Formula	Symmetry	Theory	Electron effective mass m* [m0]
CsNaTe	P-6m2, #187	HSE06 hybrid DFT	0.26